When the initial uptake of SiHCl3 with no inhibitor on bare Si(100), with buckled dimers (p(2×2)) versus amorphous Si3N4 with 4.3 NH2 and 4.3 NH per nm² (precursor pressure at the surface 10 Pa) is calculated with transition-state theory on rev-vdW-DF2//r2SCAN+rVV10 (no better than guessing on published processes) (remark: this method missed its lab check on sticking probabilities; first steps on ideal surfaces, not a film's selectivity; one patch of a glass that a learned potential made; the slab has a lower form; this approach missed its lab check on selectivity), the Δlog₁₀(uptake rate) at 400 °C (bare Si minus Si3N4) is -0.1, the Δlog₁₀(uptake rate) at 500 °C (bare Si minus Si3N4) is 0.1 and the Δlog₁₀(uptake rate) at 600 °C (bare Si minus Si3N4) is -0.4.